Simulation summary

crystal	space group	functional	result
rubidium iron molybdenum oxide (RbFeMo$_2$O$_8$)	P-3m1	r2SCAN+U	electron density-of-states effective mass 6.9 mₑ; effective conduction band density of states (300 K) 4.5e+20 cm^-3; ΔE to next CB (same spin) 0.09 eV; m$_h$ 6.1 mₑ; m*$_{DOS}$,h 9.3 mₑ; effective density of states at the valence band edge at room temperature 7.1e+20 cm^-3
GeLa$_8$Sb$_3$Te$_4$	R-3m	r2SCAN+rVV10	bulk modulus B$_0$ 58 GPa
β-HV$_2$	C2/m	r2SCAN meta-GGA	σ$_{abs}$/V for a small spherical nanoparticle in water at λ = 400–700 nm 10 μm²/μm³; σ$_{abs}$/V for a small spherical nanoparticle in water at λ = 700–1350 nm 4.7 μm²/μm³
AuBaSe$_2$TeY	Cmcm	r2SCAN+rVV10	electron density-of-states effective mass 1.3 mₑ; effective conduction band density of states (300 K) 3.9e+19 cm^-3; gap to the next-higher conduction band 0.03 eV; m$_h$ 0.53 mₑ; m*$_{DOS}$,h 1.1 mₑ; effective density of states at the valence band edge at room temperature 3e+19 cm^-3